Simulation summary

Crystal & Space group & Theory & Remark & Bulk over shear modulus & Longitudinal sound speed [km/s] & Transverse sound speed [km/s] & Mean sound speed [km/s] & Debye temperature [K] & Minimum lattice thermal conductivity [W/(m K)] \\
\hline
Ba2Ga3Sn & Pmm2, #25 & DFT (r2SCAN) & metallic, and in good metals electrons carry most of the heat & 1.25 & 3.97 & 2.47 & 2.72 & 260 & 0.51 \\
K2NaRhF6 & Fm-3m, #225 & DFT (r2SCAN) & - & 1.87 & 4.93 & 2.76 & 3.07 & 375 & 0.98 \\
CoZnGe & P4/nmm & DFT (r2SCAN) & metallic, and in good metals electrons carry most of the heat & 2.20 & 5.19 & 2.76 & 3.09 & 384 & 1.0 \\
ThZr2F12 & C2/m, #12 & DFT (r2SCAN) & - & 2.00 & 5.88 & 3.22 & 3.59 & 446 & 1.2 \\
HfZrO4 & P2_1, #4 & DFT (r2SCAN) & - & 1.90 & 6.66 & 3.70 & 4.12 & 548 & 1.6 \\
Zn3Al24O40 & Cm, #8 & DFT (r2SCAN) & metallic, and in good metals electrons carry most of the heat & 1.97 & 9.30 & 5.11 & 5.70 & 805 & 2.4 \\
hexagonal Laves phase YRu2 & - & DFT (r2SCAN) & metallic, and in good metals electrons carry most of the heat & 4.38 & 5.02 & 2.10 & 2.37 & 272 & 0.76 \\
Mg2ScNb3N6 & C2/m, #12 & DFT (r2SCAN) & metallic, and in good metals electrons carry most of the heat & 1.65 & 8.48 & 4.91 & 5.45 & 739 & 2.1 \\